Computed values

LDA gives neutral Ca<sub>Au</sub> in Ca<sub>2</sub>Pd<sub>3</sub>Au [R-3m, #166] (24-atom cell) a N(E) within ~0.4 eV of E<sub>F</sub> of 0.424 states/eV per atom.
rev-vdW-DF2 predicts that Cd<sub>Sn</sub> in chalcopyrite-type ZnSnSb<sub>2</sub> (1 in 8) (remark: doubtful: it includes the strain energy of another functional's geometry) has a substitution energy E<sub>sub</sub> of 0.50 eV.
EAM (force field) predicts that the (10-11) surface of TiAl [R-3m] (10.0 Å film) has a γ<sub>surf</sub> of 1.15 J/m2.
r2SCAN predicts that a neutral C interstitial in Zr2Ta2MoC5 [C2/m] (30-atom cell) has a maximum host-atom displacement Δr<sub>max</sub> of 0.421 Å.